DFT results

Q: What does vdW-DF-cx give for SrGaTaO5 (No. 15)?
A: The theoretical smallest direct gap is 3.702 eV.

Task: estimate the HSEsol result for a (110) slab of BeCdSe2 (No. 122) (t_film = 8.0 Å).
Answer: theoretical smallest direct gap 3.096 eV

Task: estimate the HSEsol result for ordered Sn0.5Ge0.5Bi2Se4 (No. 8).
Answer: theoretical smallest direct gap 0.225 eV

Task: estimate the DFT-HSE06 result for a (010) slab of ordered BaSe0.5Te0.5 (No. 59) (t_film = 10.2 Å).
Answer: theoretical smallest direct gap 2.448 eV